First-principles data

Within PET-OMat-S+D3(BJ) (machine-learned potential), 2H-GaSb(10-10) surface (11.4 Å thick film) is found to have a surface energy of 0.59 J/m².
Within DFT-PBE, the (001) surface of Ni (space group Fm-3m) (5.3 Å film) is found to have a surface energy of 2.25 J/m². When Ni (Fm-3m) is measured, the mean surface energy is 1.73 J/m².
Within DFT-r2SCAN, the (100) surface of FeB-type HfSi (space group Pnma) (10.3 Å film) (remark: doubtful: it includes the strain energy of another functional's geometry) is found to have a surface energy of 2.58 J/m².
Fe4Co(001) surface (space group No. 139) (21.1 Å thick film) was studied in WC (remark: doubtful: it includes the strain energy of another functional's geometry), where its surface energy equals 3.04 J/m².
The (001) surface of Ni2CuSn (space group Cmcm) (8.6 Å film) was studied in revPBE (remark: doubtful: it includes the strain energy of another functional's geometry), where its surface energy equals 0.97 J/m².
MnMoN2(11-20) surface (space group No. 194) (4.2 Å thick film) was studied in DFT (LDA), where its surface energy equals 2.86 J/m².
Within DFT (LDA), TiCoNi2Al2(010) surface (space group No. 38) (6.2 Å thick film) (remark: doubtful: it includes the strain energy of another functional's geometry) is found to have a surface energy of 2.22 J/m².
Sc2CN(110) surface (space group No. 123) (4.6 Å thick film) was studied in DFT-PBEsol (remark: doubtful: it includes the strain energy of another functional's geometry), where its surface energy equals 1.40 J/m².
Within DFT-PBEsol, orthorhombic perovskite MgGeO3(001) surface (5.0 Å thick film) is found to have a surface energy of 1.28 J/m².
Within EAM (force field), CoFe(11-20) surface (space group No. 187) (3.6 Å thick film) is found to have a surface energy of 2.04 J/m².
Within DFT-r2SCAN, the (11-20) surface of Ca2N (space group R-3m) (7.1 Å film) is found to have a surface energy of 0.88 J/m².
Heusler Co2MnGa(110) surface (space group No. 225) (8.0 Å thick film) was studied in MACE-MPA-0 (machine-learned potential), where its surface energy equals 1.98 J/m².
Within DFT-PBEsol, AgInTe2(11-20) surface (space group No. 160) (6.6 Å thick film) is found to have a surface energy of 0.26 J/m².
Within DFT-PBE, the (11-20) surface of LiCl (space group P63mc) (5.9 Å film) is found to have a surface energy of 0.21 J/m².
In2PSb(11-20) surface (space group No. 166) (8.0 Å thick film) was studied in rev-vdW-DF2 (remark: doubtful: it includes the strain energy of another functional's geometry), where its surface energy equals 0.64 J/m².
alpha-Fe(111) surface (4.9 Å thick film) was studied in MACE-MPA-0 (machine-learned potential), where its surface energy equals 2.68 J/m². In experiments on Fe (Im-3m), the mean surface energy is 1.95 J/m² (in ultra high vacuum or helium).
wurtzite GaP(10-10) surface (10.1 Å thick film) was studied in PBE+D3(BJ) (remark: doubtful: it includes the strain energy of another functional's geometry), where its surface energy equals 0.93 J/m². Experimentally, GaP (zinc-blende, F-43m) has a surface energy of 1.9 J/m² ((110) face).
Within WC, a (010)-oriented surface of cerussite (PbCO3) (7.7 Å thick film) is found to have a surface energy of 0.56 J/m².
chalcopyrite CdSnP2(110) surface (space group No. 122) (6.3 Å thick film) was studied in DFT-PBEsol, where its surface energy equals 0.70 J/m².
Within AM05, MnP-type NiSi(100) surface (space group No. 62) (10.2 Å thick film) (remark: doubtful: it includes the strain energy of another functional's geometry) is found to have a surface energy of 2.57 J/m².
A (001)-oriented surface of baddeleyite (ZrO2) (5.3 Å thick film) was studied in DFT-PBEsol (remark: doubtful: it includes the strain energy of another functional's geometry), where its surface energy equals 1.30 J/m². Measurements on ZrO2 (monoclinic, P21/c) find a mean surface energy of 2.9 J/m² (surface enthalpy, hydrated surface, averaged over facets, calorimetry on nanoparticles).
TiTaO4(110) surface (space group No. 109) (7.1 Å thick film) was studied in MACE-MPA-0 (machine-learned potential), where its surface energy equals 0.76 J/m².
Within DFT-r2SCAN, Ge2SiC(11-20) surface (space group No. 156) (8.8 Å thick film) is found to have a surface energy of 0.73 J/m².
CoNiGe2(010) surface (space group No. 26) (11.9 Å thick film) was studied in PET-OMat-S (machine-learned potential), where its surface energy equals 1.77 J/m².